At the r²SCAN level, an In atom (bonded to 5 O; 3.40 Å from the defect) at an O vacancy holding one H (charge +1; as H on metal; the missing O was bonded to 3 In and 1 Ga; nearest metals Ga at 1.9 Å, In at 2.3 Å, In at 2.4 Å, In at 2.5 Å and In at 3.0 Å) in underdense amorphous InGaZnO4 of density 5.53 g/cm³ (remark: not checked against measurements; a learned potential made the glass; without the cell's charged background, about 0.2 eV higher per unit of positive charge; with the core hole its sign may differ) shows an initial-state indium 1s core-electron binding energy minus its mean value in the film without defects of -0.16 eV and a defect-induced initial-state shift in the In 1s binding energy of the same atom of 0.05 eV.